crystal  space group  case  functional  remark  result
YScPt4Al2  No. 187  Sn incorporated on the Al sublattice, 1/8 substitution  AM05  doubtful: it includes the strain energy of another functional's geometry  substitution energy 0.79 eV
ScIn6AlN8  C2/m  neutral In vacancy (site 1 of 3), 32-atom cell  r2SCAN meta-GGA  -  total magnetic moment per cell 2.979 μB; largest local spin magnetic moment μ_spin 0.411 μB
LaScP2  -  (11-20)-oriented film, thickness ≈ 12 Å, indices referred to the ordered cell, Y substituted for the outermost La  DFT (PBEsol)  -  electron work function 3.98 eV
SrLaAsS  No. 160  -  r2SCAN meta-GGA  -  harmonic mean of the directional hole effective masses 0.619 m_0
Ga3Al2P5  C2  Sb substituting for P (site 3 of 3), 1 in 15  HSE06 hybrid DFT  -  calculated widest gap in the density of states around EF 2.156 eV; calculated E_LUMO − E_HOMO 2.156 eV
ordered PtS0.5Se1.5  -  2D slab  r2SCAN meta-GGA  doubtful  ionisation energy 6.19 eV
Ag5In2Sn2  No. 2  (010) face, 10.1 Å thick layer  HSE06 hybrid DFT  doubtful  electronic density of states near the Fermi level (within about 0.2 eV) 0.281 states/eV per atom
Mn2RhGa  No. 216  Sn incorporated on the Ga sublattice, 1/8 substitution  r2SCAN meta-GGA  not the ground state  electronic density of states near the Fermi level (within about 0.4 eV) 0.304 states/eV per atom; spin polarization near the Fermi level 31.65 %; total magnetic moment per cell 65.03 μB; largest local spin magnetic moment μ_spin 4.016 μB
MgYCo2Cu2  No. 44  -  r2SCAN-L  -  cell volume per atom 14.8 Å3/atom
ZrTaSeTe3  P3m1  -  rev-vdW-DF2  -  electronic density of states near the Fermi level (within about 0.4 eV) 0.435 states/eV per atom
Ag2Al  P4/nmm  (100) surface, 5.7 Å film  HSE06 hybrid DFT  doubtful: it includes the strain energy of another functional's geometry  γ_surf 0.78 J m-2
InClBr2  No. 1  -  B1WC  -  calculated widest gap in the density of states around EF 3.880 eV; calculated E_LUMO − E_HOMO 3.880 eV
LaCoAs2  No. 129  neutral As-on-Co antisite, supercell of 32 atoms  r2SCAN meta-GGA  -  electronic density of states near the Fermi level (within about 0.4 eV) 0.502 states/eV per atom; spin polarization near the Fermi level -5.98 %; total magnetic moment per cell 8.506 μB; largest local spin magnetic moment μ_spin 1.381 μB
Cd2Sn2As3P  Fmm2  -  MS-PBEl  -  E_form -0.09 eV per atom
BeAg2SnS4  No. 82  -  PET-OMat-S (machine-learned potential)  -  Hill-averaged shear modulus GH 20.93 GPa; VRH-averaged elastic modulus E 56.24 GPa; C11 82.27 GPa; C12 52.97 GPa; C13 49.76 GPa; C33 72.33 GPa
FeB  No. 63  Rh incorporated on the Fe sublattice, 1/12 substitution  HSE06 hybrid DFT  -  electronic density of states near the Fermi level (within about 0.4 eV) 0.271 states/eV per atom; spin polarization near the Fermi level -12.25 %; total magnetic moment per cell 28.94 μB; largest local spin magnetic moment μ_spin 2.936 μB
ordered Si0.5Sn0.5  No. 10  -  HSE06 hybrid DFT  -  electronic density of states near the Fermi level (within about 0.4 eV) 0.084 states/eV per atom
In5Bi2Te  No. 42  neutral Bi vacancy defect, supercell of 32 atoms  r2SCAN+SOC  -  electronic density of states near the Fermi level (within about 0.4 eV) 0.418 states/eV per atom
La4CoBi2  I4/mmm  (100) surface, 9.9 Å film  SOGGA  doubtful: it includes the strain energy of another functional's geometry  γ_surf 0.83 J m-2
Ta3VMn2Os2  I4mm  -  DFT (PBEsol)  -  electronic density of states near the Fermi level (within about 0.4 eV) 1.055 states/eV per atom; excess enthalpy over a mechanical mixture of P4/mmm Ta2MnOs and P4/mmm V2MnOs 28.04 meV/atom
ordered Cd0.8Hg0.2S0.8Se0.2  No. 8  (010) face, 6.2 Å thick layer  HSE06 hybrid DFT  -  γ_surf 0.37 J m-2
WPO4F  No. 15  neutral O vacancy defect (site 1 of 2), 28-atom cell, chemical potentials of the pure elements  HSE06 hybrid DFT  doubtful: it includes the strain energy of another functional's geometry  formation energy 3.05 eV
MgLaCuGa  No. 216  In incorporated on the Mg sublattice, 1/8 substitution  r2SCAN meta-GGA  -  electronic density of states near the Fermi level (within about 0.4 eV) 0.411 states/eV per atom
Ir3Se2Te4  No. 12  (110) face, 11.6 Å thick layer  DFT (PBEsol)  -  electron work function 4.99 eV